Simulation summary

wurtzite GaN in P63mc, Fe on Ga's site next to interstitial N, charge -1, spin 3/2, about Cs symmetry, nucleus: Ga with 5 N at 1.92 to 2.03 Å, 3.17 Å from the atom with the most spin; DD-PBE0 on HSE06 geometries (remark: the isotropic part lacks core polarization); isotropic ⁶⁹Ga hyperfine coupling a: 11.8 MHz; axial ⁶⁹Ga hyperfine coupling b (A∥ = a + 2b): 0.93 MHz